Simulation summary

At the hybrid DFT (HSE06) level, a Si atom (bonded to 2 O at 1.62 to 1.74 Å and 2 C at 1.86 to 1.88 Å; 1.9 Å from the defect's centre; 0.7 Å into the 4H-SiC from the interface) at a C vacancy (charge 0; 0.8 Å into the 4H-SiC from the interface) in a stack of SiO2 on 4H-SiC(11-20) (remark: one small model of the interface; atoms move off their sites) shows an intrinsic-atomic-orbital (IAO) charge of Si (ground state) of 1.45 e.
According to hybrid DFT (HSE06), a Si atom (bonded to 3 O at 1.62 to 1.64 Å and 1 Si at 2.45 Å; 1.3 Å from the defect's centre; 6.1 Å into the amorphous SiO2 from the other interface) at an O vacancy (charge 0; 5.6 Å into the amorphous SiO2 from the interface) in a stack of SiO2/Si(111) interface (remark: one small model of the interface) has an intrinsic-atomic-orbital (IAO) charge of Si (ground state) of 1.35 e.